Calculations on HgPb₂Sn₂Te₅ (space group P4mm) with DFT (PBEsol) yield a DOS near E_F (about ±0.2 eV) of 0.311 states/eV per atom.

With PBE+D3, we obtain for Ag₃Cd₃Sn₂ (space group Pmm2) (+0.75% shear strain between [001] and [100]) a DOS near E_F (about ±0.2 eV) of 0.312 states/eV per atom.